Simulation summary

[PBE] zinc-blende SiGe (space group F-43m): V/N = 22.0 Å³/atom
[PBE] ScAlN2 (space group R-3m), (10-10) surface, 4.4 Å film: ionisation energy = 3.47 eV
[revPBE+D3] ordered HgS0.5Te0.25Se0.25 (space group No. 115), neutral Se on the Te site (SeTe), 32-atom cell: calculated energy gap between occupied and unoccupied states = 0.000 eV
[PBEsol] Hf3ZrMo2N6 (space group R3), Na substituting for Zr, 1 in 4: near-Fermi-level density of states (DOS, window half-width ≈ 0.4 eV) = 0.436 states/eV per atom
[PBE] vacancy-ordered double perovskite cesium hexabromoplatinate(110) slab (space group No. 225), 7.8 Å film: CBM depth below vacuum = 4.70 eV
[PET-OMat-S (machine-learned potential)] ReAg2Cl6 (space group R-3), neutral Ag-on-Re antisite, 36-atom cell, from the pure elements (remark: not the ground state; doubtful: it includes the strain energy of another functional's geometry): formation enthalpy = 1.29 eV
[PBEsol] A15 Nb3Pt (space group Pm-3n): unit-cell edge length a = 5.128 angstrom; vs experiment: a = 5.155 Å (A15)
[rigid-ion Morse (force field)] ordered Mg0.5Zn0.5Al2O4 (space group No. 216): Hill shear modulus = 83.64 GPa, E_Hill = 222.6 GPa, frequency of the highest optical mode at Γ in the computed cell = 951.4 cm⁻¹, enthalpy of mixing ΔH_mix from the Fd-3m end members ZnAl2O4 and MgAl2O4 = 0.031 meV/atom, polycrystalline Poisson's ratio ν (Hill average) = 0.331, polycrystalline longitudinal sound velocity = 8.946 km s⁻¹
[LDA] Ga6As3PN2 (space group No. 1) (remark: doubtful): mh* (harmonic average over directions) = 0.453 m_0
[PBEsol] nickel aluminate spinel (remark: doubtful): near-Fermi-level density of states (DOS, window half-width ≈ 0.4 eV) = 0.415 states/eV per atom, near-EF spin polarization = -99.87 %
[HSE06] In2WO6(001) slab (space group No. 136), 14.5 Å film: ionisation energy = 5.60 eV
[PBEsol] rutile chromium dioxide: near-Fermi-level density of states (DOS, window half-width ≈ 0.4 eV) = 0.330 states/eV per atom, near-EF spin polarization = 96.67 %, largest atomic spin magnetic moment = 1.717 μB
[LDA] Sc3AlIn2N6 (space group No. 8): calculated energy band gap = 0.59 eV
[HSEsol] Al3InP2Sb2 (space group Cm), (010) surface, 4.2 Å film: calculated energy band gap = 2.37 eV
[rev-vdW-DF2] Sn2PtS6 (space group No. 164), neutral S on the Sn site (SSn), 36-atom cell: calculated largest gap near EF = 0.541 eV, calculated energy gap between occupied and unoccupied states = 0.541 eV
[PBE] AuIn2 (space group Fm-3m), (110) surface, 4.7 Å film: E_surf = 0.51 J/m²
[PBE] In3Al3P3SbAs2 (space group No. 157): average electron effective mass = 0.08 m_0
[r2SCAN+rVV10] VMoO5 (space group P4/n), sheet, 1 layer: ionisation energy = 6.28 eV
[PET-MAD-S 1.6 (machine-learned potential)] AgLiH4N2 (space group No. 43) (remark: doubtful: it relaxed to a cell whose proportions differ from the given one's by over 8%): V/N = 13.4 Å³/atom
[r2SCAN] tetragonal tungsten disilicide, neutral O at an interstitial site (O_i), under +1% of biaxial strain in the (001) plane, 27-atom cell, W-rich (remark: doubtful: it includes the strain energy of another functional's geometry): formation enthalpy = 1.35 eV
[r2SCAN] cubic Laves phase ZrV2, Ta substitutional on vanadium (Ta_V), 25% Ta (remark: doubtful): near-Fermi-level density of states (DOS, window half-width ≈ 0.4 eV) = 1.722 states/eV per atom
[HSE06@PBE] Al2BN3 (space group No. 38): calculated energy band gap = 3.78 eV
[PBEsol+D3(BJ)] InSbSTe2 (space group R3m): ΔHf = -0.22 eV/atom
[r2SCAN] Ta2NbIr (space group Fm-3m), Ti substituting for Nb, 1 in 8: unit-cell edge length a = 6.432 angstrom, ⟨d⟩ from the doped site to its 8 NNs = 2.785 angstrom, relative change in volume per atom = -0.341 %